Calculated properties

Sc$_{4}$TiN$_{4}$ [I4/m], (001) facet, terminated by Sc$_{4}$TiN$_{4}$ over Sc$_{4}$TiN$_{4}$ by r²SCAN => displacement of surface scandium atoms away from the middle of the slab -0.04 Å, displacement of surface nitrogen atoms away from the middle of the slab 0.00 Å, displacement of surface titanium atoms away from the middle of the slab 0.02 Å